V_W near the a-HfO2/1L-WSe2 interface, 3.2 Å into the monolayer WSe2 from interface 1, at a site bonded to 6 Se, Fermi level at the VBM of monolayer WSe2, against bcc W
functional: r2SCAN+rVV10
remark: one site in one model; not checked against measurements
formation energy for a defect charge of -1: 5.36 eV

diamond-cubic Ge (space group Fd-3m), C on Ge's site next to Ga on Ge's site, at the measured lattice, charge -1, atom: C with 3 Ge at 2.07 to 2.08 Å and 1 Ga at 2.09 Å, part of the defect
functional: HSE06 ΔSCF on r2SCAN geometries
remark: such values missed their lab check; one k-point can split like atoms by about 0.3 eV
C 1s core-level binding energy shift relative to substitutional C on the Ge site in charge state 0: -0.58 eV

(2×1) Si(001) with H termination everywhere else, band of the antisymmetric deformation of GeH3 bonded to Ge (mixed with the antisymmetric deformation of GeH3 bonded to Si; 2 modes per cell) at the reacting site after the step Ge2H6(g) → GeH3* + GeH3* (at the two atoms of one dimer (bare Si and bare Ge)), cell covering 2.4 square nanometres
functional: DFT (PBEsol)
remark: not checked against measurements; the product may have lower forms; rough, from few k-points
infrared band strength per cell, summed over the two in-plane axes: 180 km/mol

orthorhombic antipolar ZrO2 (space group No. 61, Pbca) containing barium on 3.12% and molybdenum on 3.12% of its cation sites, σ = 0, single SQS configuration, Zr30BaMoO64
functional: HSE06 on r2SCAN+rVV10 geometries
remark: not checked against measurements
HOMO energy relative to the polar Pca2_1 phase, anion-aligned: 0.12 eV
conduction band edge relative to that of the polar Pca21 phase, with levels aligned at the anions: -0.05 eV

amorphous In-Ga-Zn oxide (In:Ga:Zn = 1:3:6), Ga atom (bonded to 4 O at 1.83 to 1.94 Å), defect-free, quenched sample 8
functional: LAK on r2SCAN geometries
remark: such values missed their lab check; a learned potential made the glass
⁷¹Ga NMR quadrupolar coupling parameter C_Q: -10.8 MHz

gaseous Ga(MeCp), name: (methylcyclopentadienyl)gallium
functional: binary-encounter-Bethe (BEB) theory on G0W0 levels//ωB97X-D3(BJ)
remark: not checked against measurements
peak position of the electron-impact ionization cross section: 70 eV

Mo (space group Im-3m), cleavage on the (210) plane, cut between atomic planes 0.70 Å apart
functional: r2SCAN meta-GGA
remark: r2SCAN probably overstates the clean faces' magnetism
decohesion stress at 1.4 Å opening without atomic relaxation: 26.5 GPa
decohesion stress at 1.9 Å opening without atomic relaxation: 17.2 GPa
decohesion stress at 2.6 Å opening without atomic relaxation: 8.82 GPa
decohesion stress at 3.6 Å opening without atomic relaxation: 2.85 GPa

amorphous SiO2 with 4.1 OH/nm², loss peak (mostly the O-H stretch of hydrogen-bonded OH bonded to Ru and Si) in the infrared difference spectrum (after less before, reacting groups only, field normal to the surface, 20 cm-1 line width) of the step O-H* + O-Ru(EtCp)* → (O)2Ru* + EtCpH (earlier: Ru(EtCp)(dmpd) binds at O-H and loses dmpd as Hdmpd; dmpd = 2,4-dimethylpentadienyl), cell covering 1.5 square nanometres
functional: r2SCAN+rVV10
remark: such values missed their lab check in r2SCAN+rVV10; one small patch, and a learned potential made the glass; the product may have lower forms
wave number (harmonic): 3409 1/cm

antipolar orthorhombic (Pbca) HfO2 with La on 6.25% of the cation sites and compensating vacancies on 1.56% of the O sites, clamped to the polar phase's (001) plane at +3% biaxial strain, in its own lowest orientation, one quasi-random Hf30La2O63 cell
functional: r2SCAN meta-GGA
remark: not checked against measurements
smallest pseudocubic lattice constant: 4.927 Å
bpc (apc ≤ bpc ≤ cpc): 5.208 Å
long-axis lattice parameter of the pseudocubic cell: 5.439 Å

Ir(111) (clean), band of the symmetric C-H stretch of CH3 bonded to Ir (one mode per cell) at the reacting site before the step Me* → CH2* + H* (earlier: Me is adsorbed alone), cell covering 1.0 square nanometres
functional: rev-vdW-DF2
remark: not checked against measurements
infrared band strength per cell for out-of-plane polarisation: 2.9 km/mol

(10-10) face of beta-Si3N4 carrying 4.5 NH2 and 4.5 NH groups per square nanometer, etch step (*N)SiF3 + HF(g) + H2O(g) → *NH + H2O(g) + SiF4(g) (HF breaking the last Si-N back bond, with H2O as the proton's relay; once the site has reacted with 2 HF; the site also has a dative bond to *NH2), computational cell spanning 1.32 nm² in the surface plane
functional: r2SCAN+rVV10
remark: this method missed its lab check on barriers
barrier height ΔE‡ above the adsorbed pre-reaction complex: 1.07 eV
barrier height relative to the separated reactants: -0.50 eV
reverse barrier height measured from the adsorbed product state: 1.50 eV
overall reaction barrier, taken as the greatest climb from any state to a later one on the energy profile including desorption: 1.60 eV

amorphous ternary oxide containing indium and gallium in a mole ratio of 1 to 1, O atom (bonded to 1 In and 2 Ga; 2.64 Å from the defect) at interstitial H (charge -1; as H on metal; nearest metals Ga at 1.8 Å, In at 1.9 Å, In at 3.0 Å, In at 3.6 Å and In at 3.7 Å)
functional: HSE06 on r2SCAN geometries
remark: such values missed their lab check; a learned potential made the glass; usually not the lowest form at this charge; includes a lasting rearrangement of the glass
¹⁷O NMR quadrupolar coupling parameter C_Q: 5.49 MHz

amorphous ternary oxide containing gallium and zinc in a mole ratio of 5 to 1, O atom (bonded to 2 Ga and 2 Zn; 3.68 Å from the defect) at interstitial H (charge -1; as a hydroxyl; nearest metals Ga at 2.3 Å, Ga at 2.6 Å, Ga at 2.7 Å, Zn at 3.0 Å and Ga at 3.2 Å)
functional: LAK on r2SCAN geometries
remark: such values missed their lab check; a learned potential made the glass; metals trap two of the electrons; includes a lasting rearrangement of the glass
¹⁷O NMR quadrupolar coupling parameter C_Q: -3.03 MHz

Nb3Al intermetallic (space group Pm-3n, no. 223), freestanding (110) thin film (t = 1.01 nm), 11 atomic planes, Nb termination top and bottom, bulk-truncated d12(Nb–Al) = 0.92 Å, 300 K, I ∥ [1-10]
functional: PBEsol + non-self-consistent spin-orbit coupling on rescaled r2SCAN geometries
remark: not checked against measurements; functionals differ widely on its moments
G_ball/W (ΔEF = -0.2 eV): 9.30 G₀/nm
G_ball/W (ΔEF = -0.1 eV): 8.75 G₀/nm
G_ball/W (ΔEF = +0.1 eV): 6.36 G₀/nm
G_ball/W (ΔEF = +0.2 eV): 3.96 G₀/nm

cubic Sc2O3 (space group Ia-3), N on O's site next to Zr on Sc's site, charge 0, on the Sc site with 6 O at 2.08 to 2.16 Å, atom: N with 1 Zr at 2.02 Å and 3 Sc at 2.08 to 2.16 Å, part of the defect
functional: PBEsol ΔSCF on r2SCAN geometries
remark: such values missed their lab check
N 1s core-level binding energy shift relative to substitutional N on the O site in charge state -1: 0.59 eV

atomic N adlayer on Si/Ti-terminated Ti5Si3(0001), 1.44 nm² of surface per periodic cell
functional: rev-vdW-DF2
remark: the surface itself rearranges; a forced packing, past saturation; the program warned about an electronic state
work function for an areal density of 20.1 adsorbates per nm²: 6.34 eV
average QTAIM (Bader) charge per adsorbate at 20.1 nm⁻²: -1.79 e

amorphous In-Ga-Zn oxide (In:Ga:Zn = 4:1:1), O atom (bonded to 2 In, 1 Ga and 1 Zn; 2.96 Å from the defect) at an O vacancy with one H 3.6 Å away (charge -1; as H on metal; the missing O was bonded to 2 In, 1 Ga and 1 Zn; the metals nearest to the vacant site are Zn at 1.8 Å, In at 1.8 Å, Zn at 2.5 Å, In at 2.7 Å and In at 3.5 Å)
functional: LAK on r2SCAN geometries
remark: such values missed their lab check; a learned potential made the glass; it may ionize in a larger cell; metals trap two of the electrons, and in HSE06 such forms are almost never as stable as charge +1
¹⁷O NMR quadrupolar coupling parameter C_Q: 2.35 MHz

C (space group Fd-3m, no. 227), S(C)–V(C) complex, total spin moment of 1 μB in the -1 charge state and 0 μB in the -2 charge state
functional: DD-r2SCAN
remark: such values missed their lab check
ΔE_rel at q = -1, initial geometry q = -2: 0.19 eV
Huang–Rhys factor S for relaxation in charge state -1 from the geometry of charge state -2: 2.1
accepting-mode phonon energy ħΩ for charge state -1, along the -1/-2 configuration coordinate: 89 meV
ΔE_rel at q = -2, initial geometry q = -1: 0.18 eV
Huang–Rhys factor S for relaxation in charge state -2 from the geometry of charge state -1: 2.1
accepting-mode phonon energy ħΩ for charge state -2, along the -1/-2 configuration coordinate: 89 meV

regular Si-Si bond with added 2 F near the interface of SiO2 on relaxed Si0.5Ge0.5(001), 0.7 angstroms inside the Si0.5Ge0.5 from interface 2
functional: TASK
remark: one site in one model; one charge is only metastable; the same calculation in HSE06 missed its lab check
trap energy ET − EV for the +2/0 transition, with respect to the Si0.5Ge0.5 valence band: -0.90 eV

gallium vacancy in the vicinity of the interface between a pseudomorphic Al0.5Ga0.5N layer and GaN(0001), Ga-polar (0001) GaN/Al0.5Ga0.5N interface 1, 1.0 Å deep in GaN, 4 N neighbours, EF = E_VBM(GaN), referenced to α-Ga
functional: HISS
remark: one site in one model; the defect moves or rebonds away from this site; includes a wider rearrangement of the stack; a hybrid's energy for a metal is a doubtful reference; not checked against measurements
formation energy for a defect charge of +3: 5.01 eV

rock-salt ZrN (space group Fm-3m), Fe on Zr's site
functional: RPBE
remark: not checked against measurements
defect relaxation volume: -3.1 Å3
m_loc (solute): 3.0 μ_B
defect-induced change in total magnetic moment: 3.1 μ_B
slope of the defect formation energy versus biaxial strain in the (001) plane (tensile positive): 71 meV/%
strain derivative of the defect formation energy under uniaxial tension along [100]: 29 meV/%

A-type La2O3, Zr(La)–H(i) complex, charge +1, spin 1/2, about C1 symmetry, nucleus: O with 1 Zr at 2.17 Å and 3 La at 2.48 to 2.57 Å, 2.52 Å from the atom with the most spin
functional: DD-PBE0 on HSE06 geometries
remark: this charge is never the stable one
¹⁷O isotropic hyperfine coupling constant: -10.4 MHz
anisotropic ¹⁷O hyperfine coupling constant b (A∥ = a + 2b): -4.51 MHz
electric quadrupole interaction constant eQV_zz/h of O-17: -0.84 MHz
net spin within the atom's Voronoi cell: 0.034 electrons

non-crystalline In–Ga–Zn oxide with [In]:[Ga]:[Zn] = 1:3:2, O atom (neighbours Zn at 1.89 Å (which has 3 O), Zn at 1.96 Å (4 O), Zn at 2.00 Å (4 O), Zn at 2.10 Å (4 O); 2.46 Å from the defect) at an O vacancy (charge +2; the missing O was bonded to 1 In, 1 Ga and 2 Zn; nearest metals Ga at 1.9 Å, Zn at 2.3 Å, Zn at 2.3 Å, In at 2.8 Å and Zn at 3.4 Å)
functional: HSE06 ΔSCF on r2SCAN geometries
remark: not checked against measurements; a learned potential made the glass; without the cell's charged background, about 0.2 eV higher per unit of positive charge
O 1s core-level binding energy shift relative to the O average in the defect-free film: -0.01 eV

amorphous ternary oxide containing gallium and zinc in a mole ratio of 1 to 2, O atom (bonded to 4 Zn; 3.13 Å from the defect) at interstitial H (charge -1; as a hydroxyl; nearest metals Zn at 2.4 Å, Zn at 2.6 Å, Zn at 2.6 Å, Zn at 2.6 Å and Zn at 2.7 Å)
functional: r2SCAN meta-GGA
remark: not checked against measurements; a learned potential made the glass; metals trap two of the electrons, and in HSE06 such forms are almost never as stable as charge +1; includes a lasting rearrangement of the glass; without the cell's charged background, about 0.2 eV higher per unit of positive charge; with the core hole its sign may differ
initial-state O 1s core-level binding energy shift relative to the O average in the defect-free film: 0.10 eV
O 1s BE shift (initial state only, same atom, defective minus pristine): 0.05 eV